Computed values

## CdCaGeP<sub>2</sub> (P6<sub>3</sub>mc, No. 186), uniaxial [11-20] strain of +1%
DFT-PBEsol results
remark: without LO-TO splitting
ω<sub>max</sub>(Γ): 304 cm^-1

## Ga<sub>2</sub>PAs (P3m1, No. 156), lattice fixed to that of Al<sub>2</sub>PAs
DFT-PBEsol results
remark: without LO-TO splitting
ω<sub>max</sub>(Γ): 344 cm^-1

## Hf2Zr3O10 (R-3m)
SevenNet-l3i5 (machine-learned potential) results
remark: without LO-TO splitting
ω<sub>max</sub>(Γ): 608 cm^-1

## InAl<sub>2</sub>Ga<sub>3</sub>N<sub>3</sub>P<sub>3</sub> (P31m, No. 157)
DFT-PBE results
remark: without LO-TO splitting
ω<sub>max</sub>(Γ): 542 cm^-1

## SnSi7 (Pmm2)
PET-OMAD-S (machine-learned potential) results
remark: without LO-TO splitting
ω<sub>max</sub>(Γ): 491 cm^-1

## Sn2NTe (Pmm2)
SevenNet-l3i5 (machine-learned potential) results
remark: without LO-TO splitting
ω<sub>max</sub>(Γ): 258 cm^-1

## tetragonal SnP, (001) plane strained biaxially by -2%
PET-MAD-S 1.6 (machine-learned potential) results
remark: without LO-TO splitting
ω<sub>max</sub>(Γ): 284 cm^-1

## NbZr<sub>2</sub>HfS<sub>8</sub> (Pmm2, No. 25)
SevenNet-l3i5 (machine-learned potential) results
remark: without LO-TO splitting
ω<sub>max</sub>(Γ): 381 cm^-1